## orthorhombic In₄Al₃As₄Sb₃ [Imm2, No. 44], neutral missing arsenic atom (v_{As}) (site 3 of 4), 28-atom cell, from the pure elements
HSE06 results
remark: doubtful: it includes the strain energy of another functional's geometry
defect formation energy: 2.65 eV

## TaIrCo [P63/mmc], Nb substituting for Ta, 16.7% Nb
HSE06 results
density of states within about 0.4 eV of the Fermi level: 0.498 states/eV per atom

## Sr2SnO4 [P42/ncm], P substituting for O (site 1 of 3), 1 in 16
PBEsol results
remark: doubtful: the moment doesn't fit the electron count, so bands are partly filled on this k-mesh
net spin moment of the cell: 0.750 μB
largest spin moment on one atom: 0.323 μB

## orthorhombic W₃Ta₃Al₂ [Pmm2, No. 25]
PET-OMAD-S (machine-learned potential) results
shear modulus (Hill average): 95.91 GPa
Young's modulus (Hill average): 249.0 GPa
highest zone-centre vibration of the computed cell: 326.0 cm⁻¹
Poisson's ratio (Hill average): 0.298
longitudinal speed of sound in a polycrystal: 4.741 km/s
transverse speed of sound in a polycrystal: 2.542 km/s